DFT results

compound  symmetry  system  method  remark  result
Al2O3(0001) (α phase, bare surface)  -  band of the rock of CH3 bonded to Si (the higher in wavenumber of 2 such; 2 modes per cell) at the reacting site after the step SiMe2(NMe2)2 → SiMe2(NMe2)* + NMe2*, cell covering 1.4 square nanometres  DFT (PBEsol)  such values missed their lab check in r2SCAN+rVV10; other bonds also changed, which the equation doesn't show; the product may have lower forms  intensity-weighted mean harmonic frequency 834 cm^-1
hydroxylated monoclinic HfO2(-111), with 2.3 terminal OH and 2.3 bridging OH per nm²  -  reaction O-SiH(NMe2)2* + H2O → O-SiH(NMe2)(OH)* + HNMe2 (co-reactant's ligand exchange; following O-H* + SiH(NMe2)3 → O-SiH(NMe2)2* + HNMe2; the grafted Si is bonded to one O of the surface), 1.31 nm² cell  RPBE//r2SCAN+rVV10  not checked against measurements  reactant adsorption energy (negative if bound) -0.68 eV; final-state energy with the by-product desorbed, referenced to the isolated reactants -0.94 eV
dissociation of adsorbed Co(CO)3(NO) into adsorbed Co(CO)2(NO) and CO on mixed Co/Si-terminated CoSi(100) precovered with 20.5 cobalt atoms per nm²  -  1.17 nm² of surface per periodic cell  harmonic transition-state theory on optB88-vdW//rev-vdW-DF2  the same calculation in rev-vdW-DF2 missed its lab check on clean surfaces' barriers; an adsorbed state may be short-lived; it may split as it lands; may be too fast, as any rise to the separated fragments isn't counted  log10 of the forward rate coefficient in s⁻¹ at 200 °C 12.4; log10 of the forward rate coefficient in s⁻¹ at 300 °C 12.5; log10 of the forward rate coefficient in s⁻¹ at 400 °C 12.6
amorphous SiO2 with 4.1 OH groups/nm²  -  Cl atom (in a molecule with no bond to the surface; bonded to W; one of 6 alike) of intact adsorbed WCl6, at a coverage of 0.69/nm²  HSE06 ΔSCF on r2SCAN+rVV10 geometries  not checked against measurements; one small patch, and a learned potential made the glass; the surface is metastable, as it has a lower form; less sure, as electrons probably drifted into a level that the hole pulls down  chemical shift ΔE_b of the chlorine 2p3/2 binding energy relative to chlorine bonded to tungsten in WCl6 vapour -0.39 eV
In-Ga-O in the amorphous phase (In:Ga at. ratio 1:5)  -  O atom (bonded to 2 In and 2 Ga; to 2 In and 1 Ga without the defect; 3.12 Å from the defect) at interstitial H (charge -1; as a hydroxyl; nearest metals Ga at 2.3 Å, Ga at 2.6 Å, In at 2.7 Å, Ga at 2.8 Å and Ga at 3.1 Å)  DFT (r2SCAN)  such values missed their lab check; a learned potential made the glass; metals trap two of the electrons, and in HSE06 such forms are almost never as stable as charge +1; the sign means little, as η is near 1  C_Q (e²qQ/h) of ¹⁷O 1.82 MHz; asymmetry parameter η of the electric field gradient tensor 0.99
fcc Al Σ19(331)[1-10] STGB containing a solute Cu atom  -  A = 0.87 nm² per solute  DFT (r2SCAN)  only its sign was checked against measurements  Rice-Wang ΔW_sep per solute, most favorable free-surface site on either side of the fracture (< 0 embrittling) 0.23 eV; areal change in separation energy caused by the solute, for the most favorable site on either fracture surface 0.04 J m-2
TiB2  P6/mmm  cleavage on the (0001) plane, AlB2-type structure, cut between atomic planes 1.61 Å apart, with Ti outermost on one side and B on the other  DFT (r2SCAN)  r2SCAN probably overstates the clean faces' magnetism  maximum atomic moment m_max at a rigid cleavage opening of 1.9 Å 0.43 Bohr magnetons; maximum atomic moment m_max at a rigid cleavage opening of 2.6 Å 0.62 Bohr magnetons; maximum atomic moment m_max at a rigid cleavage opening of 3.6 Å 0.62 Bohr magnetons; maximum atomic moment m_max in the large-separation limit of rigid cleavage 0.59 Bohr magnetons
amorphous In-Ga-Zn-O (In:Ga:Zn = 2:3:1)  -  O atom (neighbours Ga at 1.83 Å (which has 4 O), Ga at 1.86 Å (5 O), Zn at 2.24 Å (4 O)), no defects, quench #2, broadening = 1 eV, energy calibrated to expt. ZnO peak  r2SCAN with a full core hole  not checked against measurements; a learned potential made the glass  O K-edge σ_abs at peak 1 of 2 1.11 Mb; maximum cross-section σ_max of O K-edge absorption peak 2 of 2 1.03 Mb
RhAl  Pm-3m, No. 221  Rh vacancy diffusion, diffusion of a constituent element  PBEsol on r2SCAN geometries  not checked against measurements; activation energies built on it missed their lab check  E_m (3D) 3.51 eV
aqueous conversion of [Ce(C2O4)(H2O)7]⁺ (capped square antiprismatic, doublet, ligand bound by 2 carboxyl O) to [Ce(C2O4)(H2O)5]⁺ (capped trigonal prismatic, doublet, ligand bound by 2 carboxyl O)  -  balanced by liquid water; ligand, in any protonation state: oxalate  LC-ωPBE-D3(BJ)/SMD//B3LYP-D4 with no outer waters  not checked against measurements  standard Gibbs free energy change at 25 °C -8.8 kJ/mol
gas-phase protolysis Hf(N(CH3)2)3Cp + N2H4 → Hf(N(CH3)2)2(NH2NH)Cp + HN(CH3)2  -  -  PW6B95-D3(BJ)//ωB97X-D3(BJ)  the same calculation in ωB97M-V missed its lab check on transition metals' reaction enthalpies  Δ_rH(298 K) -25.5 kJ/mol
(100) LiF surface  -  ligand transfer F* + Si(CH3)3(OCH3) → OCH3* + SiF(CH3)3, which hands OCH3 to a top Li atom (originally bonded to 5 F), simulation cell with a 1.18 nm² cross-section parallel to the surface  r2SCAN+rVV10  -  net Bader charge on the reacting Li atom at the saddle point 0.91 e; net Bader charge on the reacting F atom at the saddle point -0.92 e; net Bader charge on the reacting Si atom at the saddle point 3.02 e; net Bader charge on the reacting O atom at the saddle point -1.31 e